First-principles data

compound & space group & functional & result \\
\hline
Ga5AlN5Sb & P3m1 & DFT (PBEsol) & lowest zone-center optical phonon frequency (negative if imaginary) 25.36 cm-1 \\
Rb2Cr2Al2O7 & P-3m1, trigonal & PBE+U & lattice parameter a 5.894 Å; unit-cell parameter c 9.079 Å \\